Simulation summary

dissociative electron attachment to gas-phase SOCl2 yielding SCl2⁻ + O
functional: r2SCAN-D4//ωB97X-D3(BJ)
remark: not checked against measurements
thermodynamic threshold (T = 0 K): 2.41 eV